When tetragonal NiRh2Zn3 (P4/mmm) is calculated with optB88-vdW, the E_form is -0.34 eV atom⁻¹.
When tetragonal CsRbGeBr4 (I4mm) is calculated with r²SCAN+D3(BJ)-ATM, the E_form is -1.59 eV atom⁻¹.